r2SCAN+rVV10 gives single Fe atom on freestanding pristine monolayer 1T-HfSe₂ (at the first-order saddle point of the penetration path) a distortion energy of the sheet of 2.29 eV.
rev-vdW-DF2 predicts that the dissociation of adsorbed BH into adsorbed B and H on Ir(211) with 14.6 preadsorbed F atoms per nm² (slab cell with a surface area of 1.09 nm²) (remark: this method missed its lab check on clean surfaces' barriers; the layer rearranges into a higher form than its reference, and a lower one may exist; an adsorbed state may be short-lived; the layer has a lower arrangement that the search missed; the layer rearranges into a lower form than its reference; the products may have a lower form, or attract; the top lies below the separated reactants or products) has a transition-state energy relative to the separately adsorbed products of -0.44 eV.
rev-vdW-DF2 predicts that the band of the bend of OH bonded to two Hf (the lower in wavenumber of 2 such; one mode per cell) at the reacting site after the step O-H* + O-HfCl3* → (O)2HfCl2* + HCl (earlier: HfCl4 binds at O-H and loses Cl as HCl) on hydroxylated monoclinic HfO2(-111), with 2.3 terminal OH and 2.3 bridging OH per nm² (1.3 nm² cell) (remark: not checked against measurements; the product may have lower forms) has an infrared intensity I_⊥ (per cell, field perpendicular to the surface plane) of 18 km/mol.
r2SCAN meta-GGA gives an O atom (bonded to 3 In and 1 Zn; 3.46 Å from the defect) at interstitial H (charge -1; as H on metal; nearest metals Zn at 1.6 Å, Zn at 1.8 Å, In at 2.9 Å, Zn at 3.0 Å and In at 3.3 Å) in amorphous multicomponent oxide with In, Ga and Zn cations in a mole ratio of 1:1:4 (remark: not checked against measurements; a learned potential made the glass; usually not the lowest form at this charge; without the cell's charged background, about 0.2 eV higher per unit of positive charge; with the core hole its sign may differ) an initial-state O 1s binding energy relative to the average for oxygen in the defect-free film of 0.06 eV and an initial-state O 1s core-level binding energy shift relative to the same atom in the defect-free structure of 0.04 eV.